Simulation summary

F11OV4 [P1, triclinic]
functional: r2SCAN+U
hole effective mass at 10° from [110]: 6.7 m_e
hole effective mass at 10° from [1−10]: 8.8 m_e
m_h* (7° from c*): 14 m_e

Au2O4Y [C2/c, monoclinic]
functional: r²SCAN
effective hole mass along a direction tilted 3° from the c axis: 4.8 m_e
m*_h,b: 9.5 m_e
hole effective mass m_h* at 3° from the (100) normal: 16 m_e

AgCl6MnY [P-31c, trigonal]
functional: r2SCAN+U+rVV10
effective mass of holes in the a–b plane: 2.7 m_e
hole effective mass along c: 2.8 m_e

P4PaSr2Y [P2/m, monoclinic]
functional: r2SCAN+rVV10
hole effective mass at 11° from [101]: 0.26 m_e
m*_h,b: 0.62 m_e
hole effective mass at 9° from [10−1]: 2.4 m_e

C15H18Cl2O3 [P-1, triclinic]
functional: r2SCAN+rVV10
hole effective mass at 6° from [1−10]: 4.8 m_e

Ca2NiO6Rh [C2/m, monoclinic]
functional: r2SCAN+U
hole effective mass m_h* at 15° from the (100) normal: 4.2 m_e
m*_h,b: 7.0 m_e
effective hole mass along a direction tilted 15° from the c axis: 13 m_e

Cl4CoNaTl [P2_1/m, monoclinic]
functional: r2SCAN+U+rVV10
effective hole mass along a direction tilted 2° from the c axis: 1.3 m_e
m*_h,b: 5.9 m_e
hole effective mass m_h* at 2° from the (100) normal: 13 m_e

AcBiF8Na2 [Pmmm, orthorhombic]
functional: r²SCAN
hole mass along the a-axis: 1.5 m_e
m*_h,b: 3.2 m_e

O6RhRuSr [P312, trigonal]
functional: r²SCAN
effective mass of holes in the a–b plane: 0.88 m_e
hole effective mass along c: 13 m_e

B2Eu2O6Zn [C2/m, monoclinic]
functional: r²SCAN
hole mass along the a-axis: 6.5 m_e
m*_h,b: 13 m_e

Br4K2Sn [P2_12_12, orthorhombic]
functional: r2SCAN+rVV10
m*_h,b: 0.66 m_e
hole mass along the a-axis: 2.3 m_e
hole effective mass along c: 2.6 m_e

PPbRbS4 [Pnma, orthorhombic]
functional: r2SCAN+rVV10
m*_h,b: 2.0 m_e
hole effective mass along c: 5.9 m_e
hole mass along the a-axis: 20 m_e